Calculated properties

## dimerized Si(100)-(2×1) surface saturated with one Cl atom per dimer atom, reaction RuO4 → RuO3* + O* (opening one of the surface's Si-Si bonds, with one of its O inserted into a bond of the surface), 1.18 nm² surface unit cell, gas-phase pressure of 10 Pa
transition-state theory on r²SCAN+rVV10 results
remark: this method missed its lab check on sticking probabilities; a higher saddle may lie on the way; a lower, reacted state exists; a structure isn't fully relaxed
log10 of the reactive sticking probability at 250 °C: 0.0

## bare W(110), reaction Hf(NMe2)4 → C8H23HfN4* + H* (by C-H scission; Hf(NMe2)4 = tetrakis(dimethylamido)hafnium) at a full inhibitor layer of benzoic acid (bound by PhCOOH → C7H5O2* + ½ H2; 2.0 per nm²), less one molecule per cell,, 1.48 nm² cell
rev-vdW-DF2//r²SCAN+rVV10 results
remark: not checked against measurements
ΔE‡ relative to the separated reactants: -1.38 eV
activation barrier relative to the adsorbed state: 0.28 eV
increase in TS energy caused by the inhibitor, relative to the uninhibited surface, each at its best site: 1.66 eV
ΔE$_{rxn}$ (separated reactants → adsorbed products): -1.82 eV

## amorphous SiO$_{2}$ surface with an OH density of 4.1 nm⁻², reaction O-H* + CoCp(CO)2 → O-Co(CO)2* + CpH (CoCp(CO)2 = dicarbonyl(cyclopentadienyl)cobalt) at a full inhibitor layer of acetic acid (bound by AcOH + OH* → C2H3O2* + H2O; 3.4 per nm²), 1.45 nm² surface unit cell, gas-phase pressure of 10 Pa
transition-state theory on optB88-vdW//r²SCAN+rVV10 results
remark: not checked against measurements; from a constrained structure, not a true saddle; one patch of a glass that a learned potential made; the slab has a lower form; with estimated vibrations
log10 of net reaction events per site per second at 150 °C, disregarding competing reactions: -23.0
log10 of net reaction events per site per second at 250 °C, disregarding competing reactions: -18.7
log10 of net reaction events per site per second at 350 °C, disregarding competing reactions: -15.7

## amorphous HfO$_{2}$ with 6.7 OH nm⁻² after the reaction O-H* + MoO$_{2}$Br$_{2}$ → O-MoO$_{2}$Br* + HBr, reaction MoO2Br* + H2 → MoHO2* + HBr, 1.19 nm² surface unit cell, gas-phase pressure of 10 Pa
transition-state theory on optB88-vdW//r²SCAN+rVV10 results
remark: not checked against measurements; one patch of a glass that a learned potential made
Arrhenius activation energy referenced to the adsorbed state at 250 °C: 1.14 eV
log10 of the rate constant from the adsorbed state in s⁻¹ at 250 °C: -0.8
log10 of the back-reaction rate constant in s⁻¹ at 250 °C: 11.6
Arrhenius activation energy for product desorption into the gas phase at 250 °C: 0.41 eV
log10 of the rate coefficient for desorption of the gaseous product in s⁻¹ at 250 °C: 11.3
log10 of the reactive sticking probability at 250 °C: -13.8

## disordered RuO2 layer on Ru(0001), with 3.8 OH per nm² (a model of ruthenium's native oxide), H2 adsorbed on a full inhibitor layer of butanethiol (bound by BuSH + OH* → C4H9S* + H2O; 3.8 per nm²), 1.57 nm² cell, gas at 10 Pa
transition-state theory on r²SCAN+rVV10 results
remark: this method missed its lab check on layers' densities and losses; a structure isn't fully relaxed; one patch of a glass that a learned potential made
log10(equilibrium coverage) of the molecularly adsorbed species at 250 °C, as a fraction of sites and with reactions neglected: -7.6

## amorphous Si3N4 with 4.3 NH2 and 4.3 NH per nm², carrying the product of CoCp(CO)2 → Co(C5H5)(CO)* + CO, reaction Co(C5H5)(CO)* + H2 → Co(C5H5)(CO)(H2) (which leaves the surface, with the co-reactant's H-H bond parted), 1.16 nm² cell, gas at 10 Pa
transition-state theory on rev-vdW-DF2//r²SCAN+rVV10 results
remark: not checked against measurements; a lower path may exist; a spin crossing wasn't calculated; a structure isn't fully relaxed; its edge-sharing tetrahedra may be unusually reactive; its electronic state is in doubt; one patch of a glass that a learned potential made; the precursor's own reaction is doubtful; the slab has a lower form
log10 of net reaction events per site per second at 150 °C, disregarding competing reactions: -8.5
log10 of net reaction events per site per second at 250 °C, disregarding competing reactions: -6.1
log10 of net reaction events per site per second at 350 °C, disregarding competing reactions: -4.4
log10 of net reaction events per site per second at 450 °C, disregarding competing reactions: -3.1

## clean (111) surface of copper, (2,4-dimethylpentadienyl)(ethylcyclopentadienyl)ruthenium adsorbed on a full inhibitor layer of butanethiol (bound by BuSH → C4H9S* + ½ H2; 6.1 per nm²), 1.48 nm² surface unit cell, gas-phase pressure of 10 Pa
transition-state theory on rev-vdW-DF2//r²SCAN+rVV10 results
remark: not checked against measurements; with estimated vibrations
log10(equilibrium coverage) of the molecularly adsorbed species at 250 °C, as a fraction of sites and with reactions neglected: -12.0

## bare TiN(100), H2 adsorbed on a full inhibitor layer of octylphosphonic acid (bound by OctPO3H2 → PC8H18O3* + ½ H2; 5.0 per nm²), 1.78 nm² cell, gas at 10 Pa
transition-state theory on rev-vdW-DF2//r²SCAN+rVV10 results
remark: r2SCAN+rVV10 missed its lab check on layers' densities and losses
log10(equilibrium coverage) of the molecularly adsorbed species at 250 °C, as a fraction of sites and with reactions neglected: -10.0